When the (S_As–Va_As) defect complex in CuAu-I ordered InGaAs2 (P-4m2, tetragonal) (In and Ga in alternate (001) planes (the real alloy is mostly random), charge 0, C1 symmetry) is calculated with PBEsol at r2SCAN's lattice, the mean distance from S to 2 Ga neighbours (for the defect's S, 64-site cell, one k-point) is 2.428 Å.